First-principles data

HSE (33% exact exchange) defect energies in mass action gives 10^18.5 cm⁻³ Zn-doped GaP from growth at 900 °C and anion share 0.5 a log10 of the holes per cm³ of 18.34 and a log10 of the compensating charge per cm³ of 14.8.

Our DFT code (r2SCAN) predicts that 10^17.5 cm⁻³ Zn-doped GaSe from growth at 700 °C and anion share 1 has a log10 of the holes per cm³ of 16.94, an acceptor level of 0.149 eV, a log10 of the solubility per cm³ of 17.73 and a supersaturation of -0.0812 eV.

Our DFT code (r2SCAN) predicts that Ge, doped with 10^19.23 cm⁻³ Al, grown at 900 °C has a log10 of the holes per cm³ of 19.23 and a log10 of the solubility per cm³ of 20.84.

HSE06 defect energies in mass action predicts that Al-doped 4H-SiC (10^17.75 cm⁻³) grown at 1550 °C with an anion share of 1 has a log10 of the holes per cm³ of 16.88 and a supersaturation of -1.12 eV.

VASP (PBEsol) predicts that CdTe, doped with 10^17 cm⁻³ Na, grown at 700 °C with anion share 0.1 has a log10 of the holes per cm³ of 14.61, a log10 of the compensating charge per cm³ of 17 and a supersaturation of -0.642 eV.

VASP (PBEsol) predicts that a crystal of InAs with zinc doping of 10^18.6 per cm³, thermally annealed at 375 °C following 800 °C growth at anion share 0.5 under hydrogen at 10^−2.5 bar has a log10 of the holes per cm³ of 18.68, a log10 of the compensating charge per cm³ of 14.92, a log10 of the solubility per cm³ of 20.98 and a supersaturation of -0.818 eV.

VASP (PBEsol) predicts that a crystal of ZnTe with arsenic doping of 10^19.2 per cm³, thermally annealed at 375 °C following 900 °C growth at anion share 0.1 under hydrogen at 10^0 bar has a log10 of the holes per cm³ of 19.20, a log10 of the compensating charge per cm³ of 14.54 and a supersaturation of -0.656 eV.

VASP (PBEsol with hybrid band edges) gives CuInSe2 containing 10^20.5 Cd atoms/cm³, grown at 900 °C, anion richness 1 (0 = anion-poor, 1 = anion-rich) and copper share 1 a log10 of the holes per cm³ of 17.71 and a supersaturation of -0.343 eV.

Our DFT code (r2SCAN) predicts that germanium–silicon with 50% silicon content, grown at 900 °C and doped with gallium to 10^19.6 atoms/cm³ has a log10 of the holes per cm³ of 19.60 and a supersaturation of -0.519 eV.

VASP (PBEsol) gives ZnTe, doped with 10^16.6 cm⁻³ P, grown at 700 °C with anion share 1 a log10 of the holes per cm³ of 18.79, an acceptor level of 0.0447 eV, a log10 of the compensating charge per cm³ of 12.33 and a supersaturation of -0.506 eV.

VASP (PBEsol with hybrid band edges) gives hexagonal 4H-SiC grown at T = 1400 °C (anion share 1) and doped to 10^18 cm⁻³ with aluminum and to 10^19.8 cm⁻³ with germanium a log10 of the holes per cm³ of 15.97, a log10 of the compensating charge per cm³ of 13.11 and a supersaturation of -0.0354 eV.

VASP (PBEsol) predicts that 10^20.5 cm⁻³ Nb-doped WS2 from growth at 1100 °C and anion share 1 has a log10 of the holes per cm³ of 20.50, a log10 of the solubility per cm³ of 20.86 and a supersaturation of -0.270 eV.

Our DFT code (r2SCAN) gives a crystal of GaAs with zinc doping of 10^18.45 per cm³, thermally annealed at 550 °C following 600 °C growth at anion share 0.45 under hydrogen at 10^−1 bar a log10 of the holes per cm³ of 18.45 and a supersaturation of -0.709 eV.

Our DFT code (r2SCAN) gives a crystal of MoSe2 with niobium doping of 10^20.7 per cm³, thermally annealed at 675 °C following 1100 °C growth at anion share 0.72 under hydrogen at 10^−4 bar a log10 of the holes per cm³ of 20.70, a log10 of the solubility per cm³ of 21.01 and a supersaturation of -0.214 eV.

VASP (PBEsol with hybrid band edges) predicts that 10^19.2 cm⁻³ Na-doped SnS from growth at 670 °C and anion share 1 has a log10 of the holes per cm³ of 19.83, a log10 of the compensating charge per cm³ of 14.5, a log10 of the solubility per cm³ of 20.51 and a supersaturation of -0.440 eV.

Our DFT code (r2SCAN) predicts that GaP with 40% GaAs, doped with 10^19.9 cm⁻³ Be, grown at 1000 °C with anion share 0.67 has a log10 of the holes per cm³ of 19.90, a log10 of the compensating charge per cm³ of 15.7, a log10 of the solubility per cm³ of 20.33 and a supersaturation of -0.238 eV.

VASP (PBEsol with hybrid band edges) gives CdTe–ZnTe alloy (10% ZnTe) doped with Li to 10^18.9 cm⁻³, grown at 1000 °C, anion share 0.5 and a hydrogen partial pressure of 10^0 bar, with a post-growth anneal at 600 °C a log10 of the holes per cm³ of 17.36, an acceptor level of 0.0493 eV, a log10 of the solubility per cm³ of 21.39 and a supersaturation of -0.507 eV.

Our DFT code (r2SCAN) gives GaSb–GaAs mixed crystal with 20% GaAs and Zn impurities at a density of 10^19.2 cm⁻³ (growth conditions: 680 °C, anion share 0.42) a log10 of the holes per cm³ of 19.20, an acceptor level of 0.0130 eV and a supersaturation of -0.721 eV.

VASP (PBEsol with hybrid band edges) predicts that 10^19.25 cm⁻³ Na-doped SnSe from growth at 700 °C and anion share 1 has a log10 of the holes per cm³ of 19.80, an acceptor level of 0.00163 eV, a log10 of the compensating charge per cm³ of 15.99 and a supersaturation of -0.404 eV.

VASP (PBEsol) predicts that GaAs–AlAs mixed crystal with 40% AlAs and Zn impurities at a density of 10^19 cm⁻³ (growth conditions: 650 °C, anion share 0.3) has a log10 of the holes per cm³ of 19.00, an acceptor level of 0.0399 eV, a log10 of the solubility per cm³ of 19.75 and a supersaturation of -0.266 eV.

VASP (PBEsol with hybrid band edges) gives 10^17.2 cm⁻³ Be-doped GaAs from growth at 800 °C and anion share 0.35 a log10 of the holes per cm³ of 17.17, a log10 of the compensating charge per cm³ of 13.14, a log10 of the solubility per cm³ of 19.78 and a supersaturation of -1.10 eV.

VASP (PBEsol with hybrid band edges) gives MoSe2 with 50% MoTe2, doped with 10^15.3 cm⁻³ Nb, grown at 675 °C with anion share 0.6 and 10^−0.5 bar of hydrogen, annealed at 650 °C a log10 of the holes per cm³ of 15.29, an acceptor level of 0.128 eV, a log10 of the solubility per cm³ of 20.90 and a supersaturation of -1.49 eV.

Our DFT code (r2SCAN) gives GaP–GaAs alloy (20% GaAs) doped with Hg to 10^19.2 cm⁻³, grown at 725 °C, anion share 0.47 and a hydrogen partial pressure of 10^−1.5 bar, with a post-growth anneal at 375 °C a log10 of the holes per cm³ of 18.80, a log10 of the compensating charge per cm³ of 13.97 and a supersaturation of 0.812 eV.

VASP (PBEsol with hybrid band edges) gives 10^18.3 cm⁻³ Li-doped ZnSe from growth at 1000 °C and anion share 1 a log10 of the holes per cm³ of 17.11 and a supersaturation of -0.546 eV.